Nb solute substituting for W at the edge dislocation with Burgers vector 1/2⟨111⟩ in wolfram (W) (Im-3m, cubic) (Burgers vector 1/2⟨111⟩, line along ⟨112⟩, glide plane (110), one defect per 7.7 Å of line) was studied in DFT (PBEsol), where its nearest-neighbor distance of Nb in the bulk equals 2.74 angstrom and its q_Löwdin(Nb), bulk equals 0.08 e.
wz-Al0.67Sc0.33N with a cation-site Y concentration of 16.7% (stress-free, one quasi-random Al24Sc16Y8N48 cell, uniform polarization reversal through the layered hexagonal structure) was studied in r2SCAN+rVV10 (remark: not checked against measurements), where its barrier height for polarization switching equals 89.4 meV per formula unit and its energy of the switched state relative to the initial state, with the dopant sites unchanged equals -0.7 meV per formula unit.
C atoms randomly occupying interstitial sites in titanium (Ti) (P63/mmc, hexagonal) (3.1 per 100 lattice sites) was studied in LDA on PBEsol geometries, where its density of states at the Fermi level equals 0.88 states/(eV atom).
the first intermediate in the aqueous cleavage of the Si-O bond of Si(OH)3-OAl(OH)3⁻ (a cluster model of a silicate of Al) by HF2⁻ (3 further explicit waters, etchant at 1 mol/L, associative path; at this point: adduct) was studied in ωB97M-V/SMD//B3LYP-D4 (remark: continuum solvation is poor at so high a charge), where its bond order (Wiberg) of the Si–O linkage to the departing fragment equals 0.74, its IAO charge on the central Si atom equals 1.89 e, its net atomic charge of the leaving O from IAO population analysis equals -1.08 e and its Si–F Wiberg index for the newly created bond equals 0.42.
The band of the Si-O stretch of OH bonded to Si (mixed with the bend of OH bonded to Si; one mode per cell) at the reacting site after the step Hf-O-H* + SiH3(NiPr2) → Hf-O-SiH3* + HNiPr2 (earlier: HfCl4 binds at O-H and loses Cl as HCl, then H2O replaces the grafted group's Cl with OH, releasing HCl (three times)) on (101) surface of α-cristobalite SiO2 with 4.9 Q³ silanols/nm² (1.6 nm² cell) was studied in rev-vdW-DF2 (remark: not checked against measurements; the product may have lower forms), where its per-cell infrared absorption intensity for light polarized normal to the surface equals 19 km/mol.
the elementary step HCHO* → CH2* + O* at the Al/Rh-terminated (110) surface of RhAl was studied in RPBE//rev-vdW-DF2 (remark: not checked against measurements), where its reaction energy for separately adsorbed reactants and products equals -0.31 eV.
An O atom (bonded to 3 Al at 1.78 to 1.86 Å; 5.3 Å from the defect's centre; 3.4 Å into the amorphous Al2O3 from the interface at the Ga face (0001) of Al0.25Ga0.75N) at an O vacancy (charge 0; 4.8 Å into the amorphous Al2O3 from the interface at the Ga face (0001) of Al0.25Ga0.75N) in a stack of Al2O3/Al0.25Ga0.75N(0001) stack was studied in r2SCAN ΔSCF on HSE06 geometries (remark: atoms' shifts narrowly missed their lab check; one small model of the interface; the glass has partly ordered; atoms move off their sites), where its O 1s XPS peak shift toward higher binding energy from the average position inside the amorphous Al2O3 before the defect is introduced equals -0.13 eV.
the gas-phase dissociative ionization e⁻ + 2-C4F8 → CF3CFCCF3 + F⁺ + 2 e⁻ (parent molecule: (E)-octafluoro-2-butene) was studied in PBE0-D3(BJ)//ωB97X-D3(BJ), where its reaction threshold energy from thermochemistry at 0 K equals 22.39 eV.
Within HSE06 on r2SCAN geometries, an O atom (bonded to 2 In, 1 Ga and 1 Zn at 1.91 to 2.54 Å) in a-InGaZnO4 (cooling rate 3 K/ps) (defect-free, quenched sample 8) (remark: such values missed their lab check; a learned potential made the glass) is found to have a NQCC C_Q for ¹⁷O of 4.03 MHz.
Within scalar-relativistic r2SCAN, an isolated pair of neutral P and Tc atoms (lowest electronic state found, the interaction energy over the bare nuclei's repulsion) (remark: not checked against measurements) is found to have a Coulomb screening function at an internuclear distance of 0.5 Å of 0.0648, a Coulomb screening function at an internuclear distance of 0.6 Å of 0.0445, a Coulomb screening function at an internuclear distance of 0.7 Å of 0.0318 and a Coulomb screening function at an internuclear distance of 0.8 Å of 0.0229.
the transition state for B diffusion into Mo(110) (1.8 B atoms/nm², between its most stable site on the surface and that up to 2.15 Å deep) was studied in rev-vdW-DF2, where its ν_⊥(B) (lower of two modes perpendicular to the path, fixed host) equals 496 cm^-1 and its higher of the two B vibrational frequencies perpendicular to the path (host atoms fixed) equals 621 cm^-1.
a Si dangling bond (three C back bonds) near the interface of SiO2 with the polar faces of 4H-SiC (0.8 Å into the 4H-SiC from interface 1, the Si face, (0001), of 4H-SiC against SiO2, total charge 0, reaction: Si• + HCl → Si-Cl + H) was studied in LC-ωPBE (remark: one path at one site in one model; the released atom ends up bonded, not free; an end point may not be fully relaxed; not checked against measurements), where its reverse reaction barrier equals 2.87 eV.
Within PBEsol on rescaled r2SCAN geometries, a free-standing wire, 0.86 nm across and running along [110], of nickel monoaluminide (NiAl) (Pm-3m, cubic) (20 atoms per repeat, as Al10Ni10, 300 K, current along the wire) (remark: not checked against measurements) is found to have a Sharvin conductance at a Fermi-level offset of -0.2 eV of 3.49 G₀, a Sharvin conductance at a Fermi-level offset of -0.1 eV of 5.21 G₀, a Sharvin conductance at a Fermi-level offset of +0.1 eV of 5.92 G₀ and a Sharvin conductance at a Fermi-level offset of +0.2 eV of 7.63 G₀.
An O atom (bonded to 2 In and 2 Ga at 1.91 to 2.26 Å) in amorphous indium-gallium oxide (2:1 In:Ga) (defect-free, quenched sample 1) was studied in r2SCAN with semicore states (remark: such values missed their lab check; a learned potential made the glass), where its NQCC C_Q for ¹⁷O equals 2.35 MHz.
Within LAK on r2SCAN geometries, a Zn atom (bonded to 4 O; 2.98 Å from the defect) at interstitial H (charge -1; as H on metal; nearest metals In at 1.9 Å, In at 1.9 Å, Ga at 2.7 Å, Zn at 3.0 Å and Zn at 3.0 Å) in amorphous InGaZnO_x (In/Ga/Zn molar ratio 3/1/1) (remark: such values missed their lab check; a learned potential made the glass; usually not the lowest form at this charge; includes a lasting rearrangement of the glass; the sign means little, as η is near 1) is found to have a ⁶⁷Zn quadrupolar coupling constant C_Q of -25.4 MHz.
Within r2SCAN + T-matrix and Boltzmann transport, the Mo_Si defect in diamond cubic elemental silicon (Fd-3m, cubic) (neutral, 2 unpaired electrons, 1e20 defects/cm³, 300 K, relaxation-time approximation) (remark: this method missed its lab check; leaves out scattering by the defect's spin or reorientation) is found to have a frequency below which phonons carry 50% of the heat of 1.5 THz and a cutoff phonon mean free path for 50% accumulation of κ_lat of 1200 nm.
NH3* + O* → NH2* + OH* over Rh(111) at an O precoverage of 9.9 per nm² (1.01 nm² cell) was studied in optB88-vdW//rev-vdW-DF2 (remark: not checked against measurements; the layer rearranges into a higher form than its reference, and a lower one may exist; the search may have missed a lower arrangement of the layer), where its reaction energy for separately adsorbed reactants and products equals 0.67 eV.
La,F-codoped t-HfO2 (P42/nmc) with 6.25% La on the cation sublattice and 3.12% F on the anion sublattice (stress-free, one quasi-random Hf30La2O62F2 cell) was studied in HSE06 hybrid DFT (remark: not checked against measurements; the tetragonal cell is distorted, and is tetragonal only on average), where its tr(ε_∞)/3 equals 4.30.
Within r2SCAN meta-GGA, the V_Zn defect in B4 zinc monoxide (net spin 1 μB at charge -1 and 0 μB at charge -2) is found to have a mass-weighted lattice relaxation ΔQ between the -1 and -2 charge states of 0.76 amu^½ Å and a max. atomic displacement, -1/-2 of 0.07 angstrom.
Cl on S's site near the interface of amorphous HfO2 on monolayer MoS2 (1.3 Å into the monolayer MoS2 from interface 1) was studied in HISS (remark: one site in one model; includes a wider rearrangement of the stack; the same calculation in HSE06 missed its lab check), where its +1/0 transition energy above the valence-band top of single-layer MoS2 equals 1.53 eV.
Within r2SCAN+rVV10//rev-vdW-DF2, SiClF3 adsorbed on Mo/Si-terminated tetragonal MoSi2(110) (remark: the same calculation in rev-vdW-DF2 missed its lab check on binding energies) is found to have a harmonic Gibbs free energy of adsorption at 10 Pa and 200 °C of 0.65 eV, a harmonic Gibbs free energy of adsorption at 10 Pa and 300 °C of 0.88 eV and a harmonic Gibbs free energy of adsorption at 10 Pa and 400 °C of 1.11 eV.
outward diffusion of N at the Ir(111) surface (the most weakly bound atom of an adsorbed layer of 5.2 N atoms/nm² (3 per cell), with the others left on the surface, from its most stable site 2.15 to 4.3 Å deep to that up to 2.15 Å deep) was studied in BEEF-vdW on rescaled rev-vdW-DF2 geometries (remark: not checked against measurements), where its overall activation barrier E_a (not ZPE-corrected) equals 1.94 eV.
The reaction SiCl4(g) → SiCl3* + Cl* (dissociative adsorption; SiCl3 goes to the C atom and Cl to the Si atom) at an atom of a step's edge and a top atom bonded to it (bare Si and bare C) on otherwise H-covered 4H-SiC(000-1) with bilayer steps (2.62 nm² cell) was studied in r2SCAN+rVV10, where its transition-state interatomic distance of the Si–C bond made in the reaction equals 3.05 angstrom, its transition-state interatomic distance of the Cl–Si bond made in the reaction equals 2.74 angstrom, its d(Si–Cl) at the TS (bond cleaved) equals 2.10 angstrom and its minimum possible magnitude of the imaginary frequency at the saddle point equals 91 cm^-1.
Within r2SCAN+rVV10, wurtzite GaN ((0001) film at 0% biaxial strain, single domain) (remark: not checked against measurements) is found to have a piezoelectric tensor component e33 of 0.79 C/m², a piezoelectric tensor component e31 of -0.44 C/m², a piezoelectric tensor component e15 of -0.31 C/m² and an e31,f piezoelectric coefficient of a substrate-clamped film of -0.63 C/m².